First-principles data

Task: estimate the LDA result for Cs2NbSbO6 (Fm-3m) (remark: doubtful: the cell and its end members may not have kept one structure).
Answer: E_mix (ref. CsSbO3 and CsNbO3, both Pm-3m) -45.92 meV/atom